First-principles data

formula & case & functional & remark & result \\
\hline
model native oxide of W: a-WO3, 4.1 OH nm⁻² & HfCl4 adsorbed on a full inhibitor layer of trimethoxy(propyl)silane (bound by Si(nPr)(OMe)3 + H* → SiC5H13O2* + CH4O; 2.0 per nm²), less one molecule per cell,, supercell area of 1.46 nm² & r2SCAN+rVV10 & one patch of a glass that a learned potential made & shortest distance from the molecule's Hf to an inhibitor's O 2.35 Å; shortest distance from the molecule's Hf to the surface's O 2.27 Å; height of the precursor's Hf above the undisturbed layer's top heavy atom -1.4 Å; net Bader charge of the adsorbed molecule -0.05 e \\
amorphous HfO2 surface bearing 6.7 OH groups per nm² & HfI4 adsorbed on a full inhibitor layer of acetic acid (bound by AcOH + OH* → C2H3O2* + H2O; 6.7 per nm²), less one molecule per cell,, supercell area of 1.19 nm² & r2SCAN+rVV10 & one patch of a glass that a learned potential made & shortest distance from the molecule's Hf to an inhibitor's O 2.08 Å; height of the precursor's Hf above the undisturbed layer's top heavy atom 0.3 Å; net Bader charge of the adsorbed molecule 0.00 e \\